DFT results

| crystal | system | theory | remark | shortest adsorbate–surface Ni–Al distance [angstrom] |
|---|---|---|---|---|
| NiCp2 adsorbed on bare RuAl(110) | molecularly adsorbed at 1.00 per nm² | vdW-DF2 | partly dissociated, with a bond stretched by over 18% | 2.43 |